Simulation summary

According to DFT (r2SCAN), Ru4 Y5 Zn1 in P4/mmm has a plasma frequency of 5.42 eV, a rms Fermi velocity of 5.70 ×10⁵ m/s, a resistivity times mean free path of 10.2 ×10⁻¹⁶ Ω m², a lowest plasma frequency of 5.10 eV, a highest plasma frequency of 5.58 eV and a resistivity times mean free path along best axis of 9.69 ×10⁻¹⁶ Ω m².

At the DFT (r2SCAN) level, Al4 Co5 V1 in P4/mmm shows a plasma frequency of 2.50 eV, a rms Fermi velocity of 2.30 ×10⁵ m/s, a resistivity times mean free path of 21.1 ×10⁻¹⁶ Ω m², a lowest plasma frequency of 1.90 eV, a highest plasma frequency of 2.75 eV and a resistivity times mean free path along best axis of 17.8 ×10⁻¹⁶ Ω m².